We ran DFT-LDA on the point defect Si<sub>As</sub> in Sb<sub>4</sub>AsTe<sub>7</sub> (P-3m1, no. 164) (substituted fraction x = 1/4) (remark: doubtful: it includes the strain energy of another functional's geometry) and found that its substitution energy E<sub>sub</sub> is 0.09 eV.